Simulation summary

Task: estimate the r2SCAN+rVV10 result for the SbSiTe3(0001) surface in R-3.
Answer: surface formation energy 0.14 J m⁻²

Task: estimate the r2SCAN+rVV10 result for CeTe2I2 in C2/m.
Answer: G-modulus 7 GPa and E 16 GPa

Q: What does r²SCAN give for NaGdO2 in R-3m?
A: The equilibrium crystal shape (ECS) elongation is 1, the particle flatness (Wulff model) is 1.191, the fraction of the Wulff shape covered by the predominant {hkl} family is 85 %, the weighted surface energy of the Wulff shape is 0.77 J m⁻², the E_form (5 nm NP) is -2.832 eV/atom and the sphericity of the Wulff shape is 0.83.

Task: estimate the r2SCAN+rVV10 result for the CsPrHgSe3(010) surface in Cmcm.
Answer: surface formation energy 0.31 J m⁻²

Q: What does the study of a defect in HSE06 (with r2SCAN's lattice and size correction) give for Sn on Bi's site in Bi7Ta3O18 in P1?
A: The depth of the defect donor level from the conduction band edge (HSE06 hybrid functional) is 1.17 eV, the EA − E_VBM of the defect (HSE06) is 2.52 eV and the deepest defect transition level measured from the nearer of the VBM and CBM (HSE06) is 1.17 eV.

Task: estimate the r²SCAN result for MnCo5 in Cmmm.
Answer: bulk modulus B0 177 GPa

Q: What does r²SCAN give for the Ca2RuZn3(10-11) surface in R-3m?
A: The surface formation energy is 0.89 J m⁻².

Task: estimate the r2SCAN+rVV10 result for Sc5Te4 in I4/m.
Answer: equilibrium crystal shape (ECS) elongation 1.71, particle flatness (Wulff model) 1, fraction of the Wulff shape covered by the predominant {hkl} family 58 %, weighted surface energy of the Wulff shape 0.621 J m⁻², E_form (5 nm NP) -1.014 eV/atom and sphericity of the Wulff shape 0.87

Task: estimate the HSE06 result for Mg2Ga2Se2S3 in P-3m1.
Answer: calculated minimum direct band gap 2.52 eV

Q: What does DD-RSH-CAM with spin-orbit coupling give for B1 magnesium selenide?
A: The calculated DD-RSH-CAM minimum direct gap minus fundamental gap is 0.94 eV.

Q: What does HSE06 give for Ag2InGaTe2Se2 in C2?
A: The calculated minimum direct band gap is 1.14 eV and the calculated fundamental gap including spin–orbit effects is 0.95 eV.

Q: What does r²SCAN give for the YAlTeO6(2-1-12) surface in P312?
A: The surface formation energy is 1.44 J m⁻².

Q: What does r2SCAN+D4 give for chalcostibite copper antimony disulfide?
A: The calculated band gap is 1.01 eV.
In the lab, it shows an optical gap of 1.5 eV (surface oxidised to antimony oxide, optical measurements).

Q: What does r2SCAN+rVV10 give for O3-type sodium cobalt oxide?
A: The splitting between the lowest and next conduction bands at the conduction band minimum is 0.88 eV, the smallest separation ΔE_min to the next band for near-edge hole states is 0.44 eV, the minimum eigenvalue of the hole effective-mass tensor is 4.47 m₀, the hole effective mass in the heaviest direction is 4.53 m₀, the energy separation between the VBM and the opposite-spin valence band edge is 0.00 eV and the VB1–VB2 splitting at the VBM is 0.71 eV.

Task: estimate the r²SCAN result for the Cu9Au5(51-2) surface in C2/m.
Answer: surface formation energy 1.22 J m⁻²

Task: estimate the r²SCAN result for TmNiO3 (thulium nickelate) in Pnma.
Answer: E_form -2.59 eV/atom

Task: estimate the r2SCAN, against HSE06's band edges result for Tl on Zn's site in CuZn2GaTe4 in I-42m.
Answer: EC − ED 0.63 eV, acceptor CTL w.r.t. VBM 1.23 eV and deepest defect transition level, from the nearer of the VBM and CBM 0.63 eV

Q: What does r²SCAN give for Mn4FeGe in Cmmm?
A: The crystallographic density Dx is 7.22 g/cc, the ΔE vs. competing phases is 26 meV per atom, the cohesive energy (E_coh) is 3.66 eV/atom and the DOS(EF) is 0.57 per eV per atom.

Q: What does r²SCAN give for ScTaO4 (scandium tantalate) in Cmmm?
A: The calculated band gap is 3.11 eV.

Q: What does r²SCAN give for Ca5VO6 in C2/m?
A: The G-modulus is 85 GPa and the E is 208 GPa.

Task: estimate the HSE06 result for pyrochlore erbium pyrogermanate (remark: 4f levels left out).
Answer: calculated band gap 5.39 eV

Q: What does r²SCAN give for the MnCoP2(110) surface in Pmc21?
A: The hydrogen adsorption energy calculated with the r²SCAN functional is -0.21 eV, the r²SCAN adsorption energy of CH3 is 0.26 eV and the r2SCAN adsorption energy of H relative to that of CH3 is -0.47 eV.

Q: What does the study of a defect (r2SCAN+rVV10, against HSE06's band edges) give for the point defect H(i) in C2Te2F6 in P21/c?
A: The E_form (mid-gap Fermi level, growth conditions favoring the defect) is 0.48 eV.

Task: estimate the r2SCAN+rVV10 result for LiPdAg3 in C2/c.
Answer: equilibrium crystal shape (ECS) elongation 1.01, particle flatness (Wulff model) 1, weighted surface energy of the Wulff shape 1.231 J m⁻², E_form (5 nm NP) 0.009 eV/atom and sphericity of the Wulff shape 0.95

Task: estimate the DD-RSH-CAM with spin-orbit coupling result for MgCd3Te4 in Amm2.
Answer: calculated band gap 2.10 eV

Q: What does LDA give for Ta4N5 in I4/m?
A: The average volume per atom is 10.8 Å^3/atom.

Task: estimate the r2SCAN, against HSE06's band edges result for the point defect As(Se) in Cu2Al2Se3S in C2.
Answer: deepest defect transition level, from the nearer of the VBM and CBM 1.06 eV, acceptor CTL w.r.t. VBM 1.06 eV, classical barrier for nonradiative carrier capture 2.99 eV and acceptor-related emission peak energy 1.26 eV

Q: What does r2SCAN+rVV10 give for Zn3Bi4Sb2 in P-1?
A: The E_form is 0.12 eV/atom.

Task: estimate the r²SCAN result for Nb3Al2C in P4132.
Answer: E_form -0.56 eV/atom

Task: estimate the r²SCAN result for the point defect N(i) in Sc5HfN4 in C2/m.
Answer: binding energy of a single interstitial N atom 4.77 eV, volume change on inserting one N atom -1.9 Å3 and change in total magnetic moment of the cell on adding one N atom 0.00 μB

Q: What does r²SCAN give for high-temperature clinoenstatite (magnesium metasilicate)?
A: The crystallographic density Dx is 3.10 g/cc, the ΔE vs. competing phases is 7 meV per atom and the cohesive energy (E_coh) is 6.04 eV/atom.
As measured, MgSiO3 (phase not stated) has a density of 3.19 g/cm³ (monoclinic).

Task: estimate the r2SCAN+rVV10 result for Y4In2N in I4/mmm.
Answer: total magnetic moment per atom 0.00 μB per atom